Simulation summary

Q: What does DFT (LDA) give for CaGa2SiN4 (I-42m)?
A: The computed minimum direct band gap is 2.313 eV.

Task: estimate the PET-MAD-S 1.6 (machine-learned potential) result for MgTi2Ga2 (P4/mbm).
Answer: C44 99.79 GPa, Poisson's ratio (Hill) 0.264, longitudinal sound velocity vl (polycrystalline) 5.677 km s⁻¹, S-wave velocity of the polycrystalline material 3.216 km s⁻¹ and θD from the mean sound velocity 415.2 K

Task: estimate the DFT (r2SCAN) result for Al₄NiPt₂ (R3̄m, no. 166).
Answer: mean atomic volume 15 Å^3/atom

Q: What does DFT (PBEsol) give for a (112̄0)-oriented surface of Co₄CuPt₂ (R3̄m, no. 166) (thickness t = 6.5 Å)?
A: The average nearest-neighbour interatomic distance is 2.402 Å, the height difference between the highest and lowest nuclei in the film is 5.330 Å and the minimum interatomic distance is 2.293 Å.